First-principles data

Ba3In2O6 (space group I4/mmm, no. 139), vacancy-mediated Ba self-diffusion, ion charge: 2, path: the easiest by r2SCAN on a learned potential's paths -> E_mig 1.26 eV
distrontium rhodate(001) surface (space group I4/mmm, no. 139), top layer O, then Sr by r2SCAN meta-GGA -> O surface-atom displacement along the outward normal, referenced to the slab center 0.00 Å
Mn2AlCr3Se8(01-12) surface (space group R-3m, no. 166), top layer a half-occupied layer of Mn, then 2 Se and 2 Cr, from the bulk band edges by HSE06 hybrid DFT -> electron affinity (EA) 4.89 eV
chalcopyrite zinc germanium diarsenide (space group I-42d, no. 122), interstitial Ge, defect formation energy minimized over growth conditions by r2SCAN with HSE06 band edges -> defect formation energy of the +2 charge state for E_F at the valence band edge 2.43 eV, defect formation energy of the +1 charge state for E_F at the valence band edge 3.24 eV, defect formation energy of the 0 charge state for E_F at the valence band edge 3.73 eV, defect formation energy of the -1 charge state for E_F at the valence band edge 4.85 eV, defect formation energy of the -2 charge state for E_F at the valence band edge 5.93 eV
Co2Al2Si(10-10) surface (space group P-3m1, no. 164), top layer Si, then CoAl by r2SCAN meta-GGA -> electron work function 4.53 eV
Sc2S3 (space group C2/m), self-trapped electron by r2SCAN meta-GGA (remark: no self-trapped carrier was found) -> polaron stabilization energy 0.00 eV
lanarkite-type lead oxymolybdate(100) surface, top layer O, then Mo by r2SCAN meta-GGA -> O surface-atom displacement along the outward normal, referenced to the slab center -0.22 Å
sodalite-type Mg4P6N12S, H interstitial defect, defect formation energy minimized over growth conditions by r2SCAN with HSE06 band edges -> formation energy (E_F = E_g/2) 2.02 eV
cubic rubidium cadmium trifluoride(100) surface (space group Pm-3m, no. 221), top layer a half-occupied layer of RbF, then CdF2 by r2SCAN meta-GGA -> γ_surf 0.54 J/m2
beta-zinc diphosphide by r2SCAN with HSE06 band edges -> p-type doping limit above the VBM -0.89 eV, E_C − E_F at the n-type dopability limit -0.46 eV
La2S3 (space group Pnma), (201) surface, ending in La (out of LaS) over half a plane of S, S (out of LaS), S, La (out of LaS), S, half a plane of S, S (out of LaS) and 4 La, from the bulk band edges by HSE06 hybrid DFT -> electron affinity (EA) 3.77 eV
Ba2BiInSe5 (space group Cmc21), self-trapped electron by r2SCAN+rVV10 (remark: no self-trapped carrier was found) -> polaron stabilization energy 0.00 eV
BaMgO2 (space group Cmcm, no. 63), interstitial O by HSE06 hybrid DFT (remark: further charges may be stable) -> (−1/0) defect level above the top of the valence band 2.95 eV, (−1/0) defect level below the bottom of the conduction band 1.74 eV, (−2/−1) defect level above the top of the valence band 3.24 eV, (−2/−1) defect level below the bottom of the conduction band 1.45 eV
V4Co5Sb5(312) surface (space group I-4, no. 82), top layer Co, then CoSb, from the bulk band edges by r2SCAN meta-GGA -> IP 4.89 eV
CdGa4As4S (space group R3m, no. 160), antisite S on the As sublattice, Wyck. 3a, frac. coords. 0 0 0.05 by r2SCAN with HSE06 band edges -> (0/+1) defect level above the top of the valence band 1.23 eV, (0/+1) defect level below the bottom of the conduction band 0.01 eV
MnIr0.25Rh0.75 (space group Pm-3m, no. 221), substitutionally disordered alloy by r2SCAN meta-GGA -> ΔH_mix 22.1 meV per atom, regular-solution interaction parameter 0.235 eV per shared site, D_calc 10.72 g/cm³, deviation from Vegard's law, (V − V_Vegard)/V_Vegard 0.2 %
brannerite-type cadmium metavanadate (space group C2/m, no. 12), Si substitutional on vanadium by r2SCAN with HSE06 band edges -> (+1/+2) defect level above the top of the valence band 0.67 eV, (+1/+2) defect level below the bottom of the conduction band 3.01 eV, (−1/+1) defect level above the top of the valence band 1.38 eV, (−1/+1) defect level below the bottom of the conduction band 2.31 eV
Mg2Cd2Te3Se (space group C2, no. 5), Cd vacancy defect, defect formation energy minimized over growth conditions by r2SCAN+rVV10 with HSE06 band edges (remark: further charges may be stable) -> formation energy (E_F = E_g/2) 1.56 eV
tungstic oxide (space group Pbcn, no. 60), Cu interstitial defect by HSE06 hybrid DFT -> (+2/+3) defect level above the top of the valence band 0.36 eV, (+2/+3) defect level below the bottom of the conduction band 2.52 eV, (+1/+2) defect level above the top of the valence band 2.52 eV, (+1/+2) defect level below the bottom of the conduction band 0.36 eV, (0/+1) defect level above the top of the valence band 2.88 eV, (0/+1) defect level below the bottom of the conduction band 0.00 eV
AlF3 (space group P4/nmm), self-trapped hole by r2SCAN meta-GGA -> polaron stabilization energy 1.93 eV, energy level above the valence band maximum 4.48 eV, strain energy of the distorted lattice 2.55 eV, barrier height for site-to-site hopping 1.06 eV
zinc-blende gallium(III) arsenide, Mg substitutional on Ga neighboring a Be substitutional on Ga by HSE06 hybrid DFT -> magnetic moment (q = -2) 0 μ_B
Sr0.25Ca0.75Ta2O6 (space group Pnma, no. 62), substitutionally disordered alloy by r2SCAN meta-GGA -> formation energy -3.29 eV atom⁻¹
CaPt2Ge2(100) surface (space group P4/nmm, no. 129), top layer CaPt2Ge2, then CaPt2Ge2 by r2SCAN meta-GGA -> Ge surface-atom displacement along the outward normal, referenced to the slab center 0.13 Å, Ca surface-atom displacement along the outward normal, referenced to the slab center -0.20 Å
Y2MgHfO6(10-1) surface (space group P2_1/c, no. 14), top layer 2 O, then O by r2SCAN meta-GGA -> O surface-atom displacement along the outward normal, referenced to the slab center -0.22 Å